Computed values

| Formula | Space group | Functional | Magnetization M [μ_B/atom] |
|---|---|---|---|
| RbBa2Nb3O10 | #1 | r2SCAN | 0.00 |
| RbLaBr4 | #166 | HSEsol | 0.00 |
| Tl2PtCl6 | Fm-3m | PBE | 0.00 |
| LuScIrPt | #216 | PBE | 0.00 |
| WRe2B6 | #63 | r2SCAN | 0.00 |
| KNaW4O12 | #123 | r2SCAN | 0.00 |
| AlSbI6 | #12 | r2SCAN+D4 | 0.00 |
| Pt8Cu5Al2 | #82 | r2SCAN | 0.00 |
| YF3 | #164 | HSE06 | 0.00 |
| Ta9C8O2 | #166 | r2SCAN+rVV10 | 0.00 |
| Nb4AuCd | #65 | r2SCAN | 0.00 |
| Ra3BaGe2 | P21/m | r2SCAN+rVV10 | 0.00 |